DFT results

r2SCAN run on Bi6SeO12 [R-3] finished: bulk modulus B = 77 GPa
r2SCAN+rVV10 run on Al₃CuPN₅ [P2₁, monoclinic] finished: bulk modulus B = 217 GPa